orthorhombic Mo2C (space group Pbcn), carbon-site bismuth / r²SCAN / Bader charge of Bi: -0.26 e / magnetic moment of Bi: 0 μB / relaxation volume: 21.7 Å³ / shortest Bi-Mo distance: 2.52 Å / shortest Bi-C distance: 2.81 Å
hexagonal NbB2 (space group P6/mmm), boron-site bismuth / r²SCAN / Bader charge of Bi: -0.57 e / magnetic moment of Bi: 0 μB / relaxation volume: 25.4 Å³ / shortest Bi-B distance: 2.16 Å / shortest Bi-Nb distance: 2.69 Å
substitutional bismuth on an copper site in a-Cu50Ta50, mean over sites / r²SCAN (remark: a learned potential made the glass) / Bader charge of Bi: -0.49 e / Bader volume of Bi: 21.9 Å³ / magnetic moment of Bi: 0 μB / distance from Bi to its nearest atom: 2.58 Å
hexagonal TaN (space group P-6m2), bismuth diffusion via vacancies, on N's site, paired with a vacancy of N / r²SCAN (remark: a structure wasn't relaxed in its final electronic state) / Bader charge of Bi (in the lowest state): -0.78 e / magnetic moment of Bi (in the lowest state): 0 μB / relaxation volume (in the lowest state): 24.7 Å³ / shortest Bi-Ta distance (in the lowest state): 2.47 Å / shortest Bi-N distance (in the lowest state): 3.00 Å
interstitially incorporated Bi in amorphous Zr41Si11N48, relaxed from the largest voids, mean over sites / r²SCAN (remark: a learned potential made the glass) / Bader charge of Bi (at the easiest hop's saddle): -0.67 e / Bader volume of Bi (at the easiest hop's saddle): 31.0 Å³ / magnetic moment of Bi (at the easiest hop's saddle): 0 μB / distance from Bi to its nearest atom (at the easiest hop's saddle): 2.66 Å
cubic Mo3Si (space group Pm-3n), molybdenum-site bismuth / r²SCAN / Bader charge of Bi: 0.02 e / magnetic moment of Bi: 0 μB / relaxation volume: 11.7 Å³ / shortest Bi-Mo distance: 2.54 Å / shortest Bi-Si distance: 2.86 Å
tetragonal Ta4N5 (space group I4/m), tantalum-site bismuth / r²SCAN / Bader charge of Bi: 1.70 e / magnetic moment of Bi: 0 μB / relaxation volume: 13.2 Å³ / shortest Bi-N distance: 2.25 Å
hexagonal NbSi2 (space group P6222), bismuth diffusion via vacancies, on Si's site, paired with a vacancy of Si / r²SCAN / Bader charge of Bi (in the lowest state): -0.24 e / magnetic moment of Bi (in the lowest state): 0 μB / relaxation volume (in the lowest state): 10.6 Å³ / shortest Bi-Nb distance (in the lowest state): 2.67 Å / shortest Bi-Si distance (in the lowest state): 2.76 Å